1. cubic HfC in Fm-3m, No. 225, Os diffusing by the vacancy mechanism, occupying the Hf lattice site, associated with a missing Hf atom: RPBE on r2SCAN geometries (remark: not checked against measurements; a lower path may be missing; activation energies built on it missed their lab check) 3D migration barrier 5.18 eV, highest saddle-point energy for solute jumps, relative to the most stable solute–vacancy pair 5.06 eV
2. hexagonal TaN in P-62m, No. 189, Ag diffusing by the vacancy mechanism, occupying the Ta lattice site, associated with a missing Ta atom: HSE06 on r2SCAN geometries (remark: not checked against measurements; a hybrid on so coarse a k-mesh is unreliable in a metal; activation energies built on it missed their lab check) migration energy along [001] 4.60 eV, highest saddle-point energy for solute jumps, relative to the most stable solute–vacancy pair 4.60 eV